First-principles data

V2NiPt3 (Cmmm); r2SCAN meta-GGA; net magnetic moment 0.00 μB per atom
Os2B3 (P63/mmc); r2SCAN meta-GGA; electrons per atom (filled shells, Os 5d) 6.7; band centre from the Fermi level (filled shells, Os 5d) -4.87 eV; electrons per atom (filled shells, B 2p) 2.4; band centre from the Fermi level (filled shells, B 2p) -6.11 eV
Mn2Rh3Ir2 (C2/m); r2SCAN meta-GGA; electrons per atom (filled shells, Mn 3d) 5.5; band centre from the Fermi level (filled shells, Mn 3d) -2.96 eV; electrons per atom (filled shells, Rh 4d) 8.2; band centre from the Fermi level (filled shells, Rh 4d) -3.00 eV; electrons per atom (filled shells, Ir 5d) 7.9; band centre from the Fermi level (filled shells, Ir 5d) -3.45 eV
Heusler ScPd2In (Fm-3m); r2SCAN meta-GGA; states at the Fermi level per eV per atom of its element (Sc 3d) 0.66; states at the Fermi level per eV per atom of its element (Pd 4d) 0.23; states at the Fermi level per eV per atom of its element (In 5s) 0.051; states at the Fermi level per eV per atom of its element (In 5p) 0.54
ScMnCo4 (F-43m); r2SCAN meta-GGA; plasma frequency 4.46 eV; rms Fermi velocity 3.02 ×10⁵ m/s; resistivity times mean free path 9.04 ×10⁻¹⁶ Ω m²; spin polarisation of current 22 %
C18H12ClCu2N4O2 (Ama2); HSE06 hybrid DFT; sizes of the largest moments within atomic spheres (Cu) 0.75 μB
YPd5Ga2 (I4/mmm); r2SCAN meta-GGA; states at the Fermi level 0.24 per eV per atom
Pd5AuSn4 (Immm); r2SCAN meta-GGA; width of hyperbolic range 0.00 eV; mean interband ε2 from 800 to 2500 nm 39
Ta2NbFe3 (P4/mmm); r2SCAN meta-GGA; computed band gap with spin-orbit coupling 0.00 eV
SrHoCuS3 (Cmcm); r2SCAN meta-GGA; distance to the next valence band 0.00 eV
Y4Pt3Au (Pmm2); r2SCAN meta-GGA; volume 22.5 Å³ per atom
ErCrO4 (I4_122); r²SCAN+U; elastic constant (C11) 248 GPa; elastic constant (C12) 70.2 GPa; elastic constant (C13) 96.1 GPa; elastic constant (C33) 334 GPa; elastic constant (C44) 54.3 GPa; elastic constant (C66) 19.9 GPa